When IrLu6O12 (R-3, no. 148) is calculated with r2SCAN meta-GGA, the E_hull is 0.0 meV atom⁻¹, the cohesive energy Ec is 6.77 eV atom⁻¹, the density ρ is 9.85 g/cm³ and the formation energy with SOC is -3.233 eV atom⁻¹.
When NiZnP4O12 (C2/c, no. 15) is calculated with r2SCAN+U, the E_hull is 2 meV atom⁻¹ and the density ρ is 3.48 g/cm³.
When RhTeBr (P3m1, no. 156) is calculated with r2SCAN+rVV10, the E_hull is 5 meV atom⁻¹, the cohesive energy Ec is 3.80 eV atom⁻¹, the density ρ is 6.83 g/cm³ and the formation energy with SOC is -0.524 eV atom⁻¹.
When Hg2MgTe3 (Cc, no. 9) is calculated with r2SCAN+rVV10, the E_hull is 13 meV atom⁻¹, the cohesive energy Ec is 2.24 eV atom⁻¹, the density ρ is 6.53 g/cm³ and the formation energy with SOC is -0.445 eV atom⁻¹.